Simulation summary

monoclinic O₂Zr [#14], Tc substituting for Zr (Tc_Zr), charge -1, spin 1, about C1 symmetry, nucleus: Zr with 7 O at 2.06 to 2.28 Å, 3.34 Å from the atom with the most spin by HSE06 (remark: hardly checked against measurements for such a metal; the isotropic part lacks core polarization) -> anisotropic component (A∥ − A_iso)/2 of the ⁹¹Zr hyperfine tensor -0.46 MHz
HfO₄Zr [#7], Co substituting for Hf (Co_Hf), polar orthorhombic phase, Hf and Zr in alternate (001) planes, charge +1, spin 1, about C1 symmetry, nucleus: Zr with 7 O at 2.08 to 2.29 Å, 3.63 Å from the atom with the most spin by HSE06 (remark: hardly checked against measurements for such a metal; a lower, rearranged state exists; the ground state is unsure; the isotropic part lacks core polarization) -> anisotropic component (A∥ − A_iso)/2 of the ⁹¹Zr hyperfine tensor -0.58 MHz